Computed values

compound & symmetry & method & total magnetic moment per atom [μ_B/atom] \\
\hline
CuCo4Rh2Te12 & C2/m & r2SCAN+rVV10 & 0.00 \\
Li2CaTiO4 & I-42m & DFT-r2SCAN & 0.00 \\